Simulation summary

1. ThSbTe in P4/nmm: r²SCAN elastic constant C33 122.1 GPa, elastic constant C44 36.95 GPa, Poisson's ratio (Hill average) 0.289, longitudinal speed of sound in a polycrystal 3.703 km/s, transverse speed of sound in a polycrystal 2.018 km/s, elastic Debye temperature 215.1 K